First-principles data

1. Ta_i in amorphous Ta$_{40}$W$_{35}$Si$_{25}$, relaxed from the largest voids, site-averaged: r2SCAN (remark: not checked against measurements; a learned potential made the glass; the glass settled further at some sites; an estimate, as the glass settled further at some sites) heat of solution relative to bulk Ta 1.24 eV
2. tungsten carbide (WC) [#187], platinum-on-tungsten substitution: PBEsol on r2SCAN geometries (remark: not checked against measurements) solution energy of Pt relative to bulk Pt and bulk W 3.26 eV
3. zirconium diboride (ZrB$_2$) [#191], O at a vacancy trap on the Zr sublattice, O coordination: 2 B, incl. E$_f$(V_Zr) vs. elemental Zr, O source: O$_2$ gas: r2SCAN+rVV10 on rescaled r2SCAN geometries (remark: not checked against measurements) energy of solution ΔE$_{sol}$ (ZPE not included) 4.87 eV, heat of solution with the ZPE correction calculated in r2SCAN 4.91 eV
4. an extra Ni atom in organosilicate glass (SiCOH) with one methyl group to each Si, charge 0, mean over cells' lowest sites: PBEsol on r2SCAN geometries (remark: not checked against measurements; the glass is a bond-switching model) heat of solution relative to bulk Ni 2.82 eV, solution energy relative to a free nickel atom -2.64 eV